First-principles data

## Sr2LuSbO6 [C2/m]
PBEsol results
formation energy: -2.8 eV/atom

## Au₄Ag [I4/m, #87]
HSE06 results
remark: doubtful: it includes the strain energy of another functional's geometry
formation energy: 0.0 eV/atom

## Rh₃Au₅ [I4̄m2, #119]
r²SCAN results
remark: doubtful: it includes the strain energy of another functional's geometry
formation energy: 0.2 eV/atom

## MgAg₂F₁₂ [P4̄m2, #115]
rev-vdW-DF2 results
formation energy: -1.2 eV/atom

## Co₄ZnGaN₂ [P6̄m2, #187]
PBEsol results
formation energy: -0.1 eV/atom

## Zr₈Ru₃Zn [P4/mmm, #123]
r²SCAN results
formation energy: -0.4 eV/atom

## Re₃S₃Se₂Te [Cm, #8]
rev-vdW-DF2 results
formation energy: -0.3 eV/atom

## NiSb2O6 [Cmmm]
r²SCAN results
formation energy: -1.5 eV/atom

## WMo₂IrO₈ [P2/m, #10]
PBEsol results
formation energy: -1.7 eV/atom

## Co₃Pb [Cmcm, #63]
PET-OMat-S (machine-learned potential) results
formation energy: 0.4 eV/atom

## ordered Hf₂Te₀.₅S₀.₅ [Amm2, #38]
PBEsol results
formation energy: -0.7 eV/atom

## Li₂SiS₃ [Cmc2₁, #36]
PBEsol+D3(BJ) results
remark: doubtful: it includes the strain energy of another functional's geometry
formation energy: -1.2 eV/atom

## InHf5N4 [C2/m]
r²SCAN results
formation energy: -1.0 eV/atom

## FrLiHgSe₂ [I4̄m2, #119]
PET-MAD-S 1.6 (machine-learned potential) results
formation energy: -1.0 eV/atom

## Co₂NiAl₂ [R3m, #160]
PBEsol results
formation energy: -0.4 eV/atom

## Nb₃Cr [C2/m, #12]
optB88-vdW results
remark: doubtful: it includes the strain energy of another functional's geometry
formation energy: 0.1 eV/atom

## AgSnBi [I4mm]
BEEF-vdW results
formation energy: 0.1 eV/atom

## Cs₄RhO₄ [C2/m, #12]
LDA results
remark: doubtful: it includes the strain energy of another functional's geometry
formation energy: -1.5 eV/atom

## Cs₂MgSnS₄ [I4̄2m, #121]
WC results
formation energy: -1.2 eV/atom

## K₂TaNbO₆ [P4/mmm, #123]
MACE-MPA-0 (machine-learned potential) results
formation energy: -2.7 eV/atom

## HfAg₅ [P4/mmm, #123]
PBEsol results
formation energy: 0.0 eV/atom

## ScHf3Co8 [R3m]
HSE06 results
remark: doubtful: it includes the strain energy of another functional's geometry
formation energy: 0.2 eV/atom

## In3AlO [Pm-3m]
RPA@r²SCAN results
remark: doubtful: it includes the strain energy of another functional's geometry
formation energy: -0.1 eV/atom

## CdGa2AsPO7 [R3]
SevenNet-0+D3(BJ) (machine-learned potential) results
formation energy: -1.6 eV/atom